First-principles data

compound  case  functional  newly formed Ge-Si bond length in the product (shorter of two) [Å]  newly formed Ge-Si bond length in the product (longer of two) [Å]
H-terminated Si(110) except at the reaction site  reaction GeCl2(g) → GeCl2* (addition to dangling bonds; the Ge atom bridges the two sites) at two bonded surface atoms (bare Si and bare Si), surface cell area 1.25 nm²  r2SCAN+rVV10  2.42  2.42